First-principles data

Crystal; Space group; System; Method; Work function [eV]; observed
NaCl-type ScBi; -; (110) facet, 6.3 Å film; revPBE; 3.64; -
WC-type MoN; P-6m2, hexagonal; (11-20) facet, 5.7 Å film; DFT-PBE; 4.35; MoN (phase not stated): work function = 5.33 eV (capacitor top electrode material)